At the transition-state theory on rev-vdW-DF2//r²SCAN+rVV10 level, the reaction HfCl4 → HfCl3* + Cl* at a full inhibitor layer of ethanethiol (bound by EtSH → C2H5S* + ½ H2; 6.3 per nm²) on bare ruthenium(0001) (supercell area 1.57 nm², p_gas = 10 Pa) (remark: not checked against measurements; a higher saddle may lie on the way; from a constrained structure, not a true saddle; the inhibitors move aside, over an unknown barrier; with estimated vibrations) shows a log10 of net reaction events per site per second at 150 °C, disregarding competing reactions of -35.3, a log10 of net reaction events per site per second at 250 °C, disregarding competing reactions of -28.7 and a log10 of net reaction events per site per second at 350 °C, disregarding competing reactions of -24.4.